Rb$_{2}$FCl [P4/mmm]
functional: DFT-LDA
remark: doubtful
reciprocal of the direction-averaged inverse hole effective mass: 3.137 m_0

Hf$_{2}$ZrSiO$_{8}$ [Cm]
functional: PET-OMAD-S (machine-learned potential)
mean atomic volume: 12 Å³ per atom